Compound & Symmetry & Case & Method & Remark & Result \\
\hline
La2PtCuGe4 & C2 & K_La (next to 4 Cu, 10 Ge and 1 Pt), site fraction 1/8 & DFT-HSE06 & - & mean density of states in a window of roughly ±0.4 eV centred on EF 0.274 states/eV per atom \\
CdZn3S2Te2 & P3m1 & Se substituting for Te (site 1 of 2), 1 in 8 & DFT-HSE06 & - & theoretical largest gap near EF 1.363 eV; theoretical HOMO-LUMO energy gap ΔEHL 1.363 eV \\
Sr2Pt3Ga4Sn & P-4m2 & - & DFT-r2SCAN & - & lattice constant a 4.364 Å; lattice constant c 10.85 Å \\
TiIrCoGe & I-4m2 & neutral Ti-on-Ge antisite, 32-atom cell & DFT-r2SCAN & - & mean radial displacement of the defect's first coordination shell (positive outward) 0.013 Å; largest displacement of a host atom 0.088 Å \\
FeAg3F7 & Cmmm & Br_F (2-fold site), x_Br = 14.3% & AM05 & not the ground state & mean density of states in a window of roughly ±0.4 eV centred on EF 0.621 states/eV per atom; degree of spin polarisation around EF 11.64 %; net spin magnetization integrated over the cell 4.059 μB; largest local spin magnetic moment μ_spin 3.623 μB \\
Ta5GaB2 & Fmmm & neutral Ga_Ta (14-fold site), 32-site supercell, all Δμ = 0 relative to the elemental phases & DFT-r2SCAN & - & energy of formation 1.29 eV \\
BaPt2Zn2 & I4/mmm & - & DFT-PBEsol & - & E_form -0.59 eV/atom \\
Pb4SSe2Te & R3m & (11-20) face, 10.8 Å thick layer & PET-OMat-S (machine-learned potential) & - & surface energy 0.34 J/m^2 \\
Cr3FeCo4 & Fmm2 & - & MEAM (force field) & - & bulk modulus B0 194 GPa \\
CaCu4Si3 & P4/mmm & Bi_Si (5-fold site), site fraction 1/12 & DFT-r2SCAN & - & mean density of states in a window of roughly ±0.4 eV centred on EF 0.325 states/eV per atom \\
Ta4FeRh & P4/mcc & (101) face, 7.8 Å thick layer & DFT-PBEsol & - & WF 4.41 eV \\
ScGe2TaO8 & I-4m2 & N substituting for O (site 1 of 2), 1 in 32 & DD-PBE0 & - & theoretical largest gap near EF 3.148 eV; theoretical HOMO-LUMO energy gap ΔEHL 3.148 eV; net spin magnetization integrated over the cell 1 μB; largest local spin magnetic moment μ_spin 0.648 μB \\